Simulation summary

Calculations on a (001) slab of titanium ruthenium silicide TiRuSi (space group Pnma) (7.2 Å thin film) with DFT-PBE yield a mean distance to the nearest neighbour of 2.431 Å, a distance between the film's outermost nuclei of 5.698 Å and a shortest distance between two atoms of 2.337 Å.
With DFT-PBEsol, we obtain for a (101) slab of vanadium antimonide VSb2 (space group I4/mcm) (6.3 Å thin film) a mean distance to the nearest neighbour of 2.663 Å, a distance between the film's outermost nuclei of 4.940 Å and a shortest distance between two atoms of 2.537 Å.
With DFT-PBE, we obtain for the (100) D023 ZrAl3 surface (space group I4/mmm) (4.0 Å thin film) a mean distance to the nearest neighbour of 2.723 Å, a distance between the film's outermost nuclei of 3.052 Å and a shortest distance between two atoms of 2.596 Å.
Calculations on a sheet of B2CTe (space group R3m) (1 layer) with rVV10 yield a mean distance to the nearest neighbour of 1.812 Å, a height between the outermost atoms of 3.020 Å and a lattice constant a of 3.139 Å.
With DFT-PBEsol, we obtain for the (110) surface of TiNbGe4 (space group F222) (4.3 Å film) a mean distance to the nearest neighbour of 2.590 Å, a distance between the film's outermost nuclei of 3.714 Å and a shortest distance between two atoms of 2.550 Å.
Calculations on a 2D sheet of AlGa5Se3S3 with DFT-PBE yield a mean distance to the nearest neighbour of 2.412 Å, a height between the outermost atoms of 4.738 Å, a lattice constant a of 6.437 Å, a mean distance from Al to its 4 nearest neighbours of 2.449 Å and a mean distance from Ga to its 4 nearest neighbours of 2.439 Å.
Calculations on a (010) slab of Ti-Ta-Al compound TiTaAl4 (space group Amm2) (3.9 Å thin film) with DFT-PBEsol yield a mean distance to the nearest neighbour of 2.732 Å, a distance between the film's outermost nuclei of 2.091 Å and a shortest distance between two atoms of 2.638 Å.
Calculations on the (111) surface of vacancy-ordered double perovskite Rb2SnCl6 (space group Fm-3m) (17.5 Å film) with DFT-r2SCAN yield a mean distance to the nearest neighbour of 2.689 Å, a distance between the film's outermost nuclei of 14.59 Å and a shortest distance between two atoms of 2.438 Å.